Computed values

With RPBE//rev-vdW-DF2, we obtain for Co(tmeda)Cl2 adsorbed on Co/Si-terminated CoSi(100) precovered with 6.4 Cl per nm² (1.56 nm² cell, tmeda: tetramethylethylenediamine) (remark: the same calculation in rev-vdW-DF2 missed its lab check on clean surfaces) an E_ads (negative if bound) of 1.20 eV. With DD-PBE0 on HSE06 geometries, we obtain for a complex of an Al dopant on a Si site and antisite Si on the Hf sublattice in HfO4Si [I4_1/amd] (charge -2, spin 1/2, about C1 symmetry, nucleus: O with 1 Si at 1.60 Å and 1 Hf at 2.14 Å, 2.42 Å from the atom with the most spin) an isotropic ¹⁷O HFCC of -91.3 MHz, a ¹⁷O anisotropic hfi parameter (A∥ − a)/2 of -7.43 MHz, a ¹⁷O NQCC of 2.65 MHz and a Voronoi atomic spin population ρ of 0.063 electrons. With HSE06, we obtain for a complex of a Ta dopant on a Hf site and an Y dopant on a Zr site in HfO4Zr [Pc] (polar orthorhombic phase, Hf and Zr in alternate (001) planes, charge -1, spin 1/2, about C1 symmetry, nucleus: Hf with 7 O at 2.05 to 2.28 Å, 3.79 Å from the atom with the most spin) (remark: hardly checked against measurements for such a metal; the isotropic part lacks core polarization) an A_iso(¹⁷⁷Hf) of 3.23 MHz and a ¹⁷⁷Hf anisotropic hyperfine parameter b (A∥ = a + 2b) of 0.40 MHz. Calculations on the reaction TiCpCl3(g) + 7/2 SiH2I2(g) → TiSi2(s) + 3/2 SiCl2(g) + 5/2 C2H2(g) + 7/2 H2(g) + 7 I(g) with rev-vdW-DF2 (remark: this method missed its lab check, putting depositions too far uphill) yield a ZPE-uncorrected reaction energy (electronic energies only) of 20.30 eV, a reaction free energy at 200 °C with each gas at 1 bar of 14.26 eV, a reaction free energy at 300 °C with each gas at 1 bar of 13.09 eV and a reaction free energy at 400 °C with each gas at 1 bar of 11.91 eV. With HSE06 on r2SCAN geometries, we obtain for an O atom (bonded to 3 In at 2.08 to 2.19 Å) in amorphous In-Ga-O with In:Ga = 2:1 (defect-free quenched configuration #8) (remark: such values missed their lab check; a learned potential made the glass) a nuclear quadrupole coupling constant C_Q of ¹⁷O of 2.70 MHz. With r2SCAN+rVV10, we obtain for the band of the rock of CH3 bonded to Ir (2 modes per cell) at the reacting site before the step Me* → CH2* + H* (earlier: Me is adsorbed alone) on clean Ir(111) (1.0 nm² per periodic cell) (remark: such values missed their lab check in r2SCAN+rVV10) an intensity-weighted centroid of the harmonic frequencies of 763 cm⁻¹ and a harmonic wavenumber with deuterium substituted for hydrogen of 563 cm⁻¹. Calculations on I_Se defect in a free-standing InSe monolayer with r2SCAN+rVV10+SOC (remark: such values missed their lab check) yield a transition level ε(+1/-1) measured from the VBM of 1.68 eV, a transition level ε(+1/-1) measured down from the CBM of 0.37 eV and an absolute (+1/-1) transition level (vacuum level = 0) of -4.56 eV. With PBEsol (partly with r2SCAN force constants) + T-matrix and Boltzmann transport, we obtain for a Ni interstitial defect in corundum-type Ga2O3 (charge state +2, 2 unpaired electrons, free-carrier scattering neglected, directionally averaged) (remark: the same calculation in r2SCAN missed its lab check on dopants that give free carriers; the defect's scattering is probably a little low; leaves out scattering by the defect's spin or reorientation) a threshold defect concentration (10% decrease in lattice thermal conductivity κ_lat, 300 K) of 4.3e+19 cm^-3 and a threshold defect concentration (50% decrease in lattice thermal conductivity κ_lat, 300 K) of 7.3e+20 cm^-3. Calculations on interstitial H in amorphous In-Ti oxide (In:Ti = 5:1) (charge +1, as a hydroxyl whose O is bonded to Ti at 1.93 Å, In at 2.19 Å, with the next O 1.72 Å from H) with r2SCAN (remark: a learned potential made the glass; this method's wavenumbers just missed their lab check) yield an O-H stretching frequency in the harmonic approximation of 3296 cm⁻¹, an O-H bond length of 0.984 Å and a Bader charge of H of 0.64 e. Calculations on diffusion of the pair of substitutional C and a vacancy on Si sites along the (112)[1-10] symmetric tilt grain boundary in C11b WSi2 with RPBE (remark: not checked against measurements) yield a migration energy along [1-10] of 3.50 eV, a migration energy along [11-1] of 2.54 eV, a minimum migration barrier over directions, relative to the bulk value of 0.76 eV and a migration barrier in the easiest direction minus the bulk's, plus the segregation energy of -2.48 eV. Calculations on *(CH3)3CNH2 → *CH3C(CH2)(CH3)NH2 + *H on CO*-precovered Ru(0001), 7.9 CO* nm⁻² (slab cell with a surface area of 1.02 nm²) with RPBE//rev-vdW-DF2 (remark: the reactant is unbound in this method, so this means little) yield a transition-state energy relative to the adsorbed reactant of 0.92 eV. With r2SCAN, we obtain for P replacing Co at the Σ3 (112)[1-10] symmetrical tilt grain boundary in C1 CoSi2 (replacing the least crowded cobalt atom, one solute atom for every 1.04 nm²) (remark: not checked against measurements) a segregation energy E_seg (zero: solute substituting in bulk CoSi2, negative: bound) of 0.61 eV. Calculations on an O atom (bonded to 1 In, 1 Ga and 1 Zn at 1.81 to 2.10 Å) in amorphous mixed oxide of indium, gallium and zinc in the atomic proportions 2:1:1 (defect-free quenched configuration #8) with r2SCAN (remark: such values missed their lab check; a learned potential made the glass) yield a nuclear quadrupole coupling constant C_Q of ¹⁷O of 5.20 MHz and an electric-field-gradient (EFG) asymmetry η of 0.75. Calculations on the dissociation of adsorbed CH4 to adsorbed CH3 and H on Sc/Si-terminated ScSi(010) (unit cell with c < a < b) with optB88-vdW//rev-vdW-DF2 (remark: not checked against measurements) yield a ΔE_rxn (species adsorbed separately) of -0.05 eV. With HSE06 on r2SCAN geometries, we obtain for an O atom (bonded to 2 Ga and 1 Zn; 2.91 Å from the defect) (the lower in coupling of 2 such) at an O vacancy with two H 3.4 and 5.8 Å away (charge +2; as one H on metal and a hydroxyl; the missing O was bonded to 2 Ga and 1 Zn; the metals nearest to the vacant site are Ga at 1.7 Å, Ga at 2.0 Å, Zn at 2.2 Å, Ga at 3.3 Å and Zn at 3.4 Å) in amorphous Ga-Zn oxide (Ga:Zn = 2:1) (remark: such values missed their lab check; a learned potential made the glass; includes a lasting rearrangement of the glass) a nuclear quadrupole coupling constant C_Q of ¹⁷O of 5.08 MHz. Calculations on a free-standing 1.13 nm thick (11-20) film of MoP [P-6m2] (7 atomic layers, with 5.6 O atoms/nm² adsorbed in an ordered layer on the top face) with RPBE on rescaled r2SCAN geometries (remark: not checked against measurements) yield a [E(slab + n O) − E(slab) − (n/2) E(O2)]/n without ZPE of -3.19 eV. Calculations on an O atom (bonded to 2 Ga and 2 Zn; 3.53 Å from the defect) at an O vacancy holding one H (charge -1; as H on metal; the missing O was bonded to 1 Ga and 3 Zn; nearest metals Zn at 1.3 Å, Ga at 1.7 Å, Zn at 2.0 Å, Zn at 2.1 Å and Zn at 3.2 Å) in amorphous Ga-Zn oxide (Ga:Zn = 1:2) with HSE06 on r2SCAN geometries (remark: such values missed their lab check; a learned potential made the glass; it may ionize in a larger cell; metals trap two of the electrons, and in HSE06 such forms are almost never as stable as charge +1) yield a nuclear quadrupole coupling constant C_Q of ¹⁷O of 4.37 MHz. Calculations on an O atom (bonded to 1 In and 3 Zn; 3.31 Å from the defect) at an O vacancy holding one H (charge +1; as H on metal; the missing O was bonded to 4 Zn; nearest metals Zn at 1.8 Å, Zn at 1.8 Å, Zn at 2.0 Å, Zn at 2.4 Å and Zn at 3.1 Å) in amorphous In-Zn-O with In:Zn = 1:2 with r2SCAN (remark: such values missed their lab check; a learned potential made the glass) yield a nuclear quadrupole coupling constant C_Q of ¹⁷O of -1.20 MHz and an electric-field-gradient (EFG) asymmetry η of 0.66. Calculations on an Ir dopant on a Si site in Pd2Si [P-62m] (lowest-energy inequivalent site) with r2SCAN yield a Bader charge on Ir of -0.60 e, a μ(Ir) of 0 μB, an Ω_rel of 11.5 Å3, a d_min(Ir-Si) of 2.46 Å and a d_min(Ir-Pd) of 2.56 Å. With HSE06, we obtain for an Ir dopant on an In site in bixbyite In2O3 (In sublattice position coordinated by 6 O atoms, mean separation 2.18 Å, total spin magnetization 1 μB (charge state +1), 0 μB (charge state 0)) (remark: such values missed their lab check) an E(q = +1, Req of q = 0) − E(q = +1, Req of q = +1) of 0.70 eV, a S (q = +1, from the q = 0 geometry) of 13, an effective vibrational energy ħΩ of the charge +1 state along the +1/0 configuration coordinate of 48 meV, an E(q = 0, Req of q = +1) − E(q = 0, Req of q = 0) of 0.71 eV, a S (q = 0, from the q = +1 geometry) of 14 and an effective vibrational energy ħΩ of the charge 0 state along the +1/0 configuration coordinate of 46 meV. Calculations on a C atom (bonded to 3 H and C; one of 2 alike) of intact adsorbed SiH3(NEt2) on hydroxylated m-HfO2(-111) slab with 2.3 singly coordinated and 2.3 bridge-bonded OH groups per nm² of surface (at a coverage of 0.76/nm²) with HSE06 ΔSCF on r2SCAN+rVV10 geometries (remark: not checked against measurements) yield a core-level C 1s binding-energy shift (relative to C bonded to 3 H and C in gaseous SiH3(NEt2)) of -0.95 eV. With HSE06 on r2SCAN geometries, we obtain for an In atom (bonded to 6 O; to 5 O without the defect; 2.79 Å from the defect) at an O vacancy holding two H (charge +2; as one H on metal and a hydroxyl; the missing O was bonded to 2 In and 1 Ga; nearest metals Ga at 1.8 Å, In at 2.3 Å, In at 2.9 Å, In at 3.7 Å and Ga at 3.7 Å) in amorphous In-Ga oxide (In:Ga = 1:1) (remark: such values missed their lab check, which had only other elements; a learned potential made the glass) a QCC C_Q for In-115 of 332 MHz. Calculations on Ag on Ge's site in alpha-quartz GeO2 [P3121] with r2SCAN (remark: the spin is unsure) yield an unpaired electron count at charge +3 of 2, an unpaired electron count at charge +2 of 3, an unpaired electron count at charge 0 of 1, an unpaired electron count at charge -1 of 0.0, an unpaired electron count at charge -2 of 1 and an unpaired electron count at charge -3 of 0.0. Calculations on Ag interstitial near the amorphous Al2O3/amorphous InGaZn4O7 interface (0.1 Å into the amorphous InGaZn4O7 from interface 1, bonded to 4 O at charge +3, bonded to 4 O + 1 Zn at charge +1, Fermi level at the VBM of amorphous InGaZn4O7, against fcc Ag) with HISS (remark: one site in one model; not converged with the cell's size; its depth differs with its charge; a hybrid's energy for a metal is a doubtful reference; not checked against measurements) yield a defect formation energy in charge state +3 of -3.23 eV and a defect formation energy in charge state +2 of -2.36 eV. With r2SCAN, we obtain for H_i defect in amorphous In-Al oxide, cation ratio In:Al = 2:1 (charge state +1, H forms a hydroxyl on an O with three In neighbours (2.25, 2.29, 2.41 Å), nearest other O 2.54 Å from H) (remark: a learned potential made the glass; this method's wavenumbers just missed their lab check) an O-H stretching frequency in the harmonic approximation of 3616 cm⁻¹, an O-H bond length of 0.975 Å and a Bader charge of H of 0.58 e. Calculations on gaseous HfO2 (name: hafnium dioxide) with r2SCAN-D4//ωB97X-D3(BJ) yield an EA_ad of 2.08 eV. With ωB97X-D3(BJ), we obtain for the gas-phase ligand exchange Nb(N(CH3)2)5 + SiH2Cl2 → Nb(N(CH3)2)4Cl + SiH2ClN(CH3)2 a reaction entropy change ΔS at 298 K and a pressure of 1 bar of 46.8 J/(mol K) and a zero-point energy difference (products minus reactants) of -0.1 kJ mol⁻¹. With RPBE, we obtain for Pd4 cluster on Ag(111) (unreacted with the surface) (remark: the same calculation in r2SCAN+rVV10 missed its lab check; rests on an intact structure that is metastable against reacting with the surface) an energy change on going from the flat-lying to the heaped or upright form of 0.74 eV. With HSE06, we obtain for an interfacial N dangling bond backed by three Ga, with F added, in Si3N4 on the polar faces of GaN (1.0 Å deep in GaN, interface 2, N-face (000-1) GaN/Si3N4) (remark: one site in one model; the passivant doesn't stay bonded at the defect; the defect moves or rebonds away from this site; its depth differs with its charge) a total spin magnetic moment (q = -1) of 1 μB, a shortest bond length of the F atom, to Si, charge state -1 of 1.701 Å, an IAO atomic charge of F for the defect in charge state -1 of -0.57 e and a largest atomic Hirshfeld spin population, on N, charge state -1 of 0.73 μB. With RPBE, we obtain for a lone Cu adatom on stepped Ni(111) at the B step (triangular microfacet) (remark: the same calculation in r2SCAN+rVV10 missed its lab check on metal adatoms) an E_ads at the step foot (vs. free atom, negative = bound) of -2.996 eV. With r2SCAN, we obtain for NiSi2(111)/TiN(111) coincidence interface with Si and N terminations respectively, Ni on a Si site (antisite defect on the most open Si site, 0.88 nm² of interface per antisite atom, 7:12 commensurate surface cells, in-plane rotation 10.9°, TiN strained -2.8% and -2.8%) (remark: not checked against measurements; an idealized interface, with no sites tried inside the TiN) a segregation energy E_seg (zero: solute substituting in bulk NiSi2, negative: bound) of 1.52 eV. With HSE06, we obtain for near-interface O interstitial in SiO2/Si(111) (0.6 Å into Si from interface 1, 2 Si bonds at q = 0, 2 Si bonds at q = -2) (remark: one site in one model; its rebonding leaves an atom further out short of a bond; this method missed its lab check) an isotropic 29Si hyperfine splitting constant of the atom bearing the most spin density, in the -1 charge state of -196.3 MHz.